compound, symmetry, system, theory, remark, result
beta-Ga2O3, C2/m, "Pd on Ga's site, charge +1, on the Ga site with 6 O at 1.94 to 2.07 Å", r2SCAN, -, mean Bader charge per atom for 6 O atoms lying 2.0 Å from the defect center -1.13 e; mean Bader charge per atom for 4 Ga atoms lying 3.1 Å from the defect center 2.00 e; Bader charge of one Ga atom 3.3 Å from the defect center 1.91 e; mean Bader charge per atom for 3 Ga atoms lying 3.4 Å from the defect center 1.91 e; Bader charge of one O atom 3.4 Å from the defect center -1.29 e
"HfO2(-111) (monoclinic, hydroxylated, 2.3 terminal OH nm⁻² + 2.3 bridging OH nm⁻²)", -, "surface O atom (bonded to W of the adsorbate; accepting an H bond from O; 0.7 Å above the adsorbate-free surface's top heavy atom) beside the adsorbed product of the step O-H* + WCl5 → O-WCl4* + HCl, coverage 0.76 per nm²", r2SCAN on r2SCAN+rVV10 geometries, the product may have lower forms, net Bader charge of the oxygen atom in the ground state -0.88 e; Bader charge of O with the core hole (hole charge included) -0.58 e
hydroxylated (0001) surface of α-Al2O3 with a bridging OH density of 15.3 nm⁻², -, "surface O atom (bonded to H and 2 Al, and to Al of the adsorbate; donating 2 H bonds to O; level with the adsorbate-free surface's top heavy atom; one of 2 alike) beside the adsorbed product of the step O-AlMe2* → O-Al(CH2)* + CH4 (earlier: AlMe3 monomer binds at O-H and loses Me as CH4), coverage 0.73 per nm²", r2SCAN on r2SCAN+rVV10 geometries, the product may have lower forms, net Bader charge of the oxygen atom in the ground state -1.57 e; Bader charge of O with the core hole (hole charge included) -0.98 e; spread of initial-state O 1s binding-energy shifts over like sites (maximum minus minimum) 0.30 eV
ordered Hf0.5Zr0.5O2, Pc, "W_Hf-Sr_Hf, polar orthorhombic phase, Hf and Zr in alternate (001) planes, charge 0, atom: O with 1 W at 1.79 Å, 1 Zr at 2.32 Å and 1 Sr at 2.48 Å, 1.8 Å from the defect", r2SCAN, -, net Bader charge on O in the ground state -1.09 e; O Bader charge variation ΔQ with respect to the perfect lattice 0.23 e
Hf0.5Zr0.5O2 (orthorhombic) between TiN(111) contacts, -, O atom (bonded to 2 Hf at 2.06 to 2.11 Å and 1 Zr at 2.07 Å; 2.4 Å from the defect's centre; 3.6 Å into the orthorhombic Hf0.5Zr0.5O2 from the electrode's outer plane that the polarization points away from) at F on O's site (1.4 Å outside the electrode's outer plane that the polarization points away from) in a stack, r2SCAN, one small model of the interface; atoms move off their sites; the stack's own moments are left out, ground-state net Bader charge on the oxygen atom -1.32 e; increase in electron population on the core-hole atom from states within about 1 eV of the Fermi energy 0.00
sinoite (Si2N2O), -, "C_N-B_Si, charge 0", r2SCAN, -, mean Bader charge per atom for 2 O atoms lying 3.1 Å from the defect center -1.62 e; mean Bader charge per atom for 2 Si atoms lying 3.5 Å from the defect center 3.12 e; Bader charge of one N atom 3.7 Å from the defect center -2.31 e; Bader charge of one N atom 3.9 Å from the defect center -2.31 e
a-InGaZnO4 functionalized with OH at 6.9 groups/nm², -, "surface O atom (bonded to Ga, and to Zr of the adsorbate; 0.3 Å below the adsorbate-free surface's top heavy atom) beside the adsorbed product of the step O-H* + O-Zr(C5H5)(NMe2)2* → (O)2Zr(C5H5)(NMe2)* + HNMe2 (earlier: ZrCp(NMe2)3 binds at O-H and loses NMe2 as HNMe2), coverage 0.86 per nm²", r2SCAN on r2SCAN+rVV10 geometries, "one small patch, and a learned potential made the glass; the surface is metastable, as it has a lower form; the product may have lower forms", net Bader charge of the oxygen atom in the ground state -1.20 e; Bader charge of O with the core hole (hole charge included) -0.75 e
hydroxylated monoclinic ZrO2 (-111) facet with 4.5 μ-OH groups per nm², -, "surface O atom (bonded to 3 Zr, and to Zr of the adsorbate; 0.8 Å below the adsorbate-free surface's top heavy atom) beside intact adsorbed Zr(NMe2)4, coverage 0.75 per nm²", r2SCAN on r2SCAN+rVV10 geometries, a bond of the surface opens, net Bader charge of the oxygen atom in the ground state -1.36 e; Bader charge of O with the core hole (hole charge included) -0.84 e
rhombohedral perovskite LaAlO3, -, "Sr_La-Si_Al, charge 0, atom: O with 1 Si at 1.81 Å, 1 Al at 2.00 Å, 3 La at 2.53 to 2.69 Å and 1 Sr at 2.86 Å, 1.8 Å from the defect", r2SCAN, -, net Bader charge on O in the ground state -1.57 e; O Bader charge variation ΔQ with respect to the perfect lattice -0.02 e
α-cristobalite SiO2(101) with 4.9 single silanols per nm², -, "surface O atom (bonded to Si, and to P of the adsorbate; 0.1 Å above the adsorbate-free surface's top heavy atom) beside the adsorbed product of the step O-H* + PO(OMe)3 → O-PO(OMe)2* + MeOH, coverage 0.61 per nm²", r2SCAN on r2SCAN+rVV10 geometries, the product may have lower forms, net Bader charge of the oxygen atom in the ground state -1.59 e; Bader charge of O with the core hole (hole charge included) -0.90 e
"MgO(111) (hydroxylated, bridging OH: 13.1 nm⁻²)", -, "surface O atom (bonded to W of the adsorbate; accepting an H bond from O; 2.6 Å above the adsorbate-free surface's top heavy atom) beside reacted WF6 (split into F5OW (with O from the slab, with no bond to the surface) and F (on Mg)), coverage 1.09 per nm²", r2SCAN on r2SCAN+rVV10 geometries, other products may be lower, net Bader charge of the oxygen atom in the ground state -0.93 e; Bader charge of O with the core hole (hole charge included) -0.58 e
HfSiO4, I41/amd, "B on Si's site next to La on Hf's site, charge 0", r2SCAN, -, "Bader charge of one O atom 1.1 Å from the defect center -0.79 e; mean Bader charge per atom for 2 O atoms lying 2.4 Å from the defect center -1.50 e; O QTAIM charge (single atom, 2.5 Å from the defect centre, lower-valued of 2 site types there) -1.47 e; q_Bader(O) for one atom 2.5 Å from the defect center (higher of 2 distinct values at this distance) -0.82 e; Bader charge of one O atom 2.6 Å from the defect center -1.47 e; Bader charge of one Si atom 2.7 Å from the defect center 3.19 e"
hexagonal La2O3, P-3m1, "Y on La's site next to Y on La's site, charge 0", r2SCAN, -, Bader charge of one O atom 4.6 Å from the defect center -1.45 e; mean Bader charge per atom for 2 La atoms lying 4.7 Å from the defect center 2.09 e; mean Bader charge per atom for 2 La atoms lying 5.9 Å from the defect center 2.09 e
"Ge(100)-(2×1), with one OH and one H on each dimer, and every OH on the same side of the row", -, "surface O atom (bonded to Ge, and to Zr of the adsorbate; 0.1 Å above the adsorbate-free surface's top heavy atom) beside the adsorbed product of the step O-H* + ZrCl4 → O-ZrCl3* + HCl, coverage 0.78 per nm²", r2SCAN on r2SCAN+rVV10 geometries, the product may have lower forms, net Bader charge of the oxygen atom in the ground state -1.20 e; Bader charge of O with the core hole (hole charge included) -0.75 e
"hydroxylated anatase TiO2(001), with 4.7 terminal OH per nm²", -, "surface O atom (bonded to O and 3 Ti; 2.0 Å below the adsorbate-free surface's top heavy atom) beside reacted XeF2 (split into Xe (with no bond to the surface) and 2 × F (on Ti)), coverage 0.78 per nm²", r2SCAN on r2SCAN+rVV10 geometries, the real surface's full reconstruction is left out; other products may be lower, net Bader charge of the oxygen atom in the ground state -0.69 e; Bader charge of O with the core hole (hole charge included) -0.43 e
"ZnO(0001) (wurtzite, hydroxylated, 5.6 bridging OH/nm²)", -, "surface O atom (bonded to H and Zn; accepting an H bond from O; 0.6 Å above the adsorbate-free surface's top heavy atom) beside the adsorbed product of the step OH* + H2O2 → OOH* + H2O, coverage 0.92 per nm²", r2SCAN on r2SCAN+rVV10 geometries, the slab has an unscreened polarization field; the product may have lower forms, net Bader charge of the oxygen atom in the ground state -1.27 e; Bader charge of O with the core hole (hole charge included) -0.80 e
β-Si3N4(0001) surface with 6.0 OH and 6.0 NH groups per nm², -, "surface O atom (bonded to Si, and to B of the adsorbate; accepting 2 H bonds from N; 0.1 Å below the adsorbate-free surface's top heavy atom) beside intact adsorbed BCl3, coverage 0.67 per nm²", r2SCAN on r2SCAN+rVV10 geometries, "the surface is metastable, as it has a lower form; a bond of the surface opens", net Bader charge of the oxygen atom in the ground state -1.63 e; Bader charge of O with the core hole (hole charge included) -0.95 e
C-type Y2O3, -, "Zr_Y-Al_Y, charge -1, on the Y site with 6 O at 2.25 to 2.33 Å", r2SCAN, -, Bader charge of one O atom 4.3 Å from the defect center -1.44 e; mean Bader charge per atom for 2 Y atoms lying 4.5 Å from the defect center 2.20 e; Bader charge of one Y atom 4.7 Å from the defect center 2.19 e; Bader charge of one O atom 4.7 Å from the defect center -1.46 e; Bader charge of one O atom 6.4 Å from the defect center -1.46 e
clean Si0.5Ge0.5(100)-p(2×2) with buckled dimers, -, "O atom (in O3Ru; bonded to Ru, and to Si and Ge of the surface; one of 2 alike) of reacted RuO4 (split into ORu (on Ge and Si), 2 × O (on Ge and Si) and O (on Si)), coverage 0.82 per nm²", r2SCAN on r2SCAN+rVV10 geometries, one random arrangement of the alloy; other products may be lower, "net Bader charge of the oxygen atom in the ground state -1.42 e; Bader charge of O with the core hole (hole charge included) -0.90 e; ΔN_Bader of the adsorbate (core-hole state minus ground state, overestimates charge transfer) 0.57; spread of initial-state O 1s binding-energy shifts over like sites (maximum minus minimum) 0.28 eV"
α-quartz GeO2, -, "V_O-Al_Ge, charge +1, atom: O with 1 Al at 1.70 Å and 1 Ge at 1.71 Å, 1.7 Å from the defect", r2SCAN, -, net Bader charge on O in the ground state -1.43 e; O Bader charge variation ΔQ with respect to the perfect lattice -0.17 e